InGaAlAs3 (space group P3m1), (11-20) surface, 4.1 Å film by DFT-PBE (remark: doubtful: it includes the strain energy of another functional's geometry) => surface energy 0.44 J/m²
PdNiGe2 (space group Pmn21), (010) surface plane, t_film = 5.6 Å by MACE-MPA-0 (machine-learned potential) => surface energy 1.15 J/m²
Zr2NC (space group R-3m), (11-20) surface, 9.8 Å film by PW91 => surface energy 3.08 J/m²
YIn2N3 (space group Immm), (010) surface plane, t_film = 4.8 Å by PW91 (remark: doubtful: it includes the strain energy of another functional's geometry) => surface energy 0.69 J/m²